| compound | space group | functional | result |
|---|---|---|---|
| Ti₂Co₂Ga | P4/mbm | r2SCAN | electronic density of states at the Fermi level N(E_F) 0.88 per eV per atom |
| K3Ce3PuO8 | R-3m | r2SCAN+U shifted to the HSE06 gap | refractive index at 589 nm (E ⊥ c) 2.67; refractive index n in the crystallographic c direction at λ = 589 nm 1.76 |
| PtBi₄ | I4₁/a | r2SCAN+rVV10 | orbital-resolved DOS at E_F for Pt 5d (eV⁻¹ per Pt atom) 0.24; orbital-resolved DOS at E_F for Bi 6s (eV⁻¹ per Bi atom) 0.032; orbital-resolved DOS at E_F for Bi 6p (eV⁻¹ per Bi atom) 0.45 |
| Fr₂Ag₂TiSe₄ | C222 | HSE06 | theoretical E_g (direct) 2.70 eV; theoretical E_g^SOC 2.13 eV; theoretical SOC-corrected minimum direct gap 2.70 eV |